| Formula | Space group | Functional | Remark | ΔEf [eV/atom] |
|---|---|---|---|---|
| CuS₂C₂O₆Cl₆ | No. 2 | mBEEF | doubtful: it includes the strain energy of another functional's geometry | -0.72 |
| Ga₃SiCP₂N | No. 6 | PBEsol | - | -0.19 |
| Cd₄PbS₅ | No. 160 | PBEsol | - | -0.54 |
| HfRh₄Ag₂Si | No. 123 | MACE-MPA-0 (machine-learned potential) | - | -0.40 |
| Pb₃ZnS₄ | No. 215 | MACE-MPA-0 (machine-learned potential) | - | -0.43 |
| RePt₂ | No. 141 | MACE-MPA-0 (machine-learned potential) | - | -0.03 |
| LuZr₄TiGe₄ | No. 83 | revTPSS | doubtful: it includes the strain energy of another functional's geometry | -0.92 |
| Ag₇Cd | No. 225 | HSE06 | - | -0.04 |
| NbRhCoCu | No. 216 | RPA@PBEsol | doubtful: it includes the strain energy of another functional's geometry | -0.17 |
| TiNb6C2N5 | Imm2 | SevenNet-0 (machine-learned potential) | - | -0.93 |
| Nb₂MoSe₂Te₄ | No. 156 | PET-OMat-S (machine-learned potential) | doubtful: it includes the strain energy of another functional's geometry | -0.46 |
| Ni₈AuCoSn₂ | No. 156 | r2SCAN | doubtful: it includes the strain energy of another functional's geometry | 0.01 |
| A15 Nb₃Pt | No. 223 | HSE06 | - | -0.51 |
| ordered Mg₀.₂₅Cd₀.₇₅S | No. 160 | r2SCAN | - | -1.01 |
| Ta2Re4Mo | C2/m | r2SCAN+SOC | - | -0.14 |
| C₁₀H₁₀F₄N₂Pt | No. 12 | rVV10 | - | -0.44 |
| PtAlIn | No. 129 | HSE06 | - | -0.80 |
| LaCu2Ga | P63/mmc | SevenNet-0 (machine-learned potential) | doubtful: it relaxed to a cell whose proportions differ from the given one's by over 8% | -0.37 |
| U₂N₂S | No. 164 | r2SCAN-L | doubtful | -1.92 |
| AuZn₅ | No. 216 | AM05 | - | -0.01 |
| CrTe₅ | No. 63 | HSE06 | doubtful: it includes the strain energy of another functional's geometry | -0.02 |
| Cd₃Hg₂ZnTe₆ | No. 156 | LDA | - | -0.27 |
| ordered In₀.₇₅Al₀.₂₅As | No. 166 | HSE06 | doubtful: it includes the strain energy of another functional's geometry | -0.13 |
| VPt | No. 129 | PBEsol | - | -0.40 |